First-principles data

We ran r2SCAN on cubic LaYAuZn in F4̄3m, #216 and found that its mean atomic volume is 24.9 Å³ per atom.